First-principles data

tetragonal ordered Si<sub>0.125</sub>Ge<sub>0.875</sub> (No. 115), uniaxial strain ε = -1% along [110] | SCAN | computed min. direct gap 0.474 eV
cubic Pt<sub>6</sub>GaSb (No. 225) | SG4 (remark: without LO-TO splitting) | highest Γ-point phonon frequency 200 cm⁻¹